r2SCAN gives the monoclinic As1 Ir1 Te1(001) surface (space group P2₁/c) (film 9.3 angstroms in thickness) a mean nearest-neighbour distance of 2.467 Å, a film thickness (nucleus to nucleus) of 7.444 Å and a shortest interatomic distance d_min of 2.365 Å.

r2SCAN predicts that the rhombohedral Cu1 Ga4 Ni2 Y1(112̄0) surface (space group R3̄m) (film 4.1 angstroms in thickness) has a mean nearest-neighbour distance of 2.465 Å, a film thickness (nucleus to nucleus) of 2.355 Å and a shortest interatomic distance d_min of 2.384 Å.

r2SCAN gives the rhombohedral Cd1 Hg3 Se2 Te2(112̄0) surface (space group R3m) (film 11.2 angstroms in thickness) a mean nearest-neighbour distance of 2.695 Å, a film thickness (nucleus to nucleus) of 9.867 Å and a shortest interatomic distance d_min of 2.602 Å.

HSE06 predicts that the monoclinic Cs3 I5 Rb2(100) surface (space group C2/m) (film 22.9 angstroms in thickness) has a mean nearest-neighbour distance of 3.702 Å, a film thickness (nucleus to nucleus) of 21.58 Å and a shortest interatomic distance d_min of 3.492 Å.

PBEsol gives a (010) surface slab of Hf1 Nb1 Zr3 (thickness ≈ 14 Å, indices referred to the ordered cell, Ta substituted for the outermost Zr) a mean nearest-neighbour distance of 2.783 Å, a thickness between the outermost atoms of 12.92 Å and a separation between a replacement atom and the closest atom in the rest of the thin film of 2.568 Å.

r2SCAN gives the hexagonal Au1 Bi1 Sr1(112̄0) surface (space group P6̄m2) (film 14.3 angstroms in thickness) a mean nearest-neighbour distance of 2.966 Å, a film thickness (nucleus to nucleus) of 12.72 Å and a shortest interatomic distance d_min of 2.720 Å.

r2SCAN+rVV10 gives a sheet of PbClI (space group P3m1) (2 layers) a mean nearest-neighbour distance of 3.025 Å, a thickness between the outermost atoms of 9.723 Å and a mean interlayer d-spacing of 6.371 Å.

r2SCAN predicts that the monoclinic Fe1 Pd1 Sb4(001) surface (space group P2₁/c) (film 12.8 angstroms in thickness) has a mean nearest-neighbour distance of 2.549 Å, a film thickness (nucleus to nucleus) of 10.50 Å and a shortest interatomic distance d_min of 2.426 Å.

r2SCAN gives the tetragonal Ru1 Sc2 Zn2(110) surface (space group I4/mmm) (film 6.8 angstroms in thickness) a mean nearest-neighbour distance of 2.671 Å, a film thickness (nucleus to nucleus) of 4.740 Å and a shortest interatomic distance d_min of 2.607 Å.

r2SCAN+D3(BJ) gives a nanosheet of monoclinic Ga1 In7 S3 Se5 (space group Pm) (2-layer-thick film) a mean nearest-neighbour distance of 2.542 Å, a thickness between the outermost atoms of 13.79 Å and a mean interlayer d-spacing of 8.333 Å.

PBEsol gives the (10-11) surface of Sn4SbP2 (space group R-3m) (10.5 Å film) a mean nearest-neighbour distance of 2.716 Å, a film thickness (nucleus to nucleus) of 9.474 Å and a shortest interatomic distance d_min of 2.571 Å.

HSE06 gives the monoclinic F1 Fr1 O2 Se1(010) surface (space group P2₁/m) (film 13.2 angstroms in thickness) a mean nearest-neighbour distance of 1.968 Å, a film thickness (nucleus to nucleus) of 12.35 Å and a shortest interatomic distance d_min of 1.619 Å.

HSE06 predicts that the (001) surface of Lu2ZrO5 (space group Cmcm) (5.4 Å film) has a mean nearest-neighbour distance of 2.047 Å, a film thickness (nucleus to nucleus) of 3.538 Å and a shortest interatomic distance d_min of 1.964 Å.

r2SCAN gives the (110) surface of Ta5Nb3 (space group P4/mmm) (4.6 Å film) a mean nearest-neighbour distance of 2.680 Å, a film thickness (nucleus to nucleus) of 2.383 Å and a shortest interatomic distance d_min of 2.661 Å.

PBEsol gives a (101) surface slab of Fe1 Pd1 Pt4 (approximately 11 Å thick, with Co on the outermost Pt sites) a mean nearest-neighbour distance of 2.538 Å, a thickness between the outermost atoms of 9.097 Å and a separation between a replacement atom and the closest atom in the rest of the thin film of 2.418 Å.

r2SCAN gives the hexagonal Hf1 N1(101̄0) surface (space group P6₃/mmc) (film 8.1 angstroms in thickness) a mean nearest-neighbour distance of 2.206 Å, a film thickness (nucleus to nucleus) of 6.790 Å and a shortest interatomic distance d_min of 2.170 Å.